At the PET-OMat-S (machine-learned potential) level, Pt substituting for Pd (next to 2 Co, 5 Ni and 5 Pd) in Co2Pd3Ni3 [Cm] (1 in 9) shows an energy of substitution of -0.20 eV.

At the r²SCAN level, the point defect P_Bi in LaNiBi [#194] (1 in 12) shows an energy of substitution of -1.54 eV.

At the PBEsol level, the point defect Cd_Ge in Cr3Ge [#223] (1 in 8) shows an energy of substitution of 2.97 eV.

At the r2SCAN+SOC level, Si substituting for Ga in AuCu2GaTe4 [I-42m] (1 in 4) (remark: doubtful: it includes the strain energy of another functional's geometry) shows an energy of substitution of 0.70 eV.

According to r²SCAN, Sc substituting for Ti (site 3 of 3) in Ti3CrAl2C2 [P3m1] (1 in 12) has an energy of substitution of 0.83 eV.

At the HSE06 level, the point defect Hf_Nb in NbRu2Ni [#123] (1 in 8) (remark: doubtful: it includes the strain energy of another functional's geometry) shows an energy of substitution of -0.25 eV.

At the PBEsol level, the point defect H_O in cubic perovskite strontium metasilicate (1 in 24) shows an energy of substitution of 5.65 eV.

At the r2SCAN+D3(BJ) level, the point defect Si_C in La3Rh2C2N3 [#139] (1 in 10) shows an energy of substitution of -2.14 eV.